Simulation summary

formula	symmetry	case	theory	remark	result
wurtzite ZnO	P63mc, No. 186	Na atom occupying a Zn lattice site, charge state -1	DFT-HSE06	-	on-site spring constant k_min of sodium in the most compliant direction 5.9 eV/Å²; Na self-force constant in the principal direction of intermediate stiffness 6.8 eV/Å²; largest eigenvalue of the on-site force-constant matrix of Na 6.8 eV/Å²
zinc-blende BP	F-43m	interstitial Na, charge +1	DFT-HSE06	-	Na self-force constant (same in all directions) 20.9 eV/Å²
diamond-cubic Ge	-	interstitial Na atom, charge state +1	DFT-PBEsol	the host's gap nearly or wholly closes in this functional	Na self-force constant (same in all directions) 5.9 eV/Å²
3C-SiC	F-43m	Na on C's site, charge +3, Na relaxed off the site	DFT-r2SCAN	rough, as an atom is too loosely held to be harmonic	on-site spring constant k_min of sodium in the most compliant direction 4.8 eV/Å²; Na self-force constant in the principal direction of intermediate stiffness 10.8 eV/Å²; largest eigenvalue of the on-site force-constant matrix of Na 12.5 eV/Å²